{"compound": "rhombohedral MgCd3S2Se2", "space_group": "R3m", "method": "DFT (r2SCAN)", "formation energy [eV per atom]": -0.88}
{"compound": "tetragonal Hf2CoIn", "space_group": "P4/mmm", "system": "ferromagnetic configuration", "method": "DFT (r2SCAN)", "remark": "doubtful: it includes the strain energy of another functional's geometry", "formation energy [eV per atom]": -0.26}
{"compound": "rhombohedral BaVF6", "space_group": "R-3m", "method": "hybrid DFT (HSE06)", "formation energy [eV per atom]": -3.56}
{"compound": "rhombohedral Pd3In2Sn3", "space_group": "R-3m", "method": "hybrid DFT (HSE06)", "formation energy [eV per atom]": -0.26}
{"compound": "Pb4MgS2Se3", "space_group": "R-3m", "method": "PET-OMat-S (machine-learned potential)", "formation energy [eV per atom]": -0.67}
{"compound": "tetragonal Cd4CuO5", "space_group": "I4/m", "method": "DFT (PBEsol)", "formation energy [eV per atom]": -0.91}
{"compound": "rhombohedral Pt3Ni4", "space_group": "R3", "method": "PET-OMat-S (machine-learned potential)", "formation energy [eV per atom]": -0.06}
{"compound": "tetragonal LaRu12", "space_group": "I4/mmm", "method": "DFT (PBEsol)", "formation energy [eV per atom]": 0.23}
{"compound": "Sc2Si3Ge", "space_group": "Pm", "method": "DFT (PBEsol)", "remark": "doubtful: it relaxed to a cell whose proportions differ from the given one's by over 8%", "formation energy [eV per atom]": -0.63}
{"compound": "tetragonal Zr2CoNiPb2", "space_group": "P-4m2", "method": "MACE-MPA-0 (machine-learned potential)", "formation energy [eV per atom]": -0.29}
{"compound": "BaSn2Te3", "space_group": "P-3m1", "method": "hybrid DFT (HSE06)", "formation energy [eV per atom]": -0.81}
{"compound": "Hf3Zr3AgSb2", "space_group": "P-62m", "method": "vdW-DF-C09", "remark": "doubtful: it includes the strain energy of another functional's geometry", "formation energy [eV per atom]": -0.42}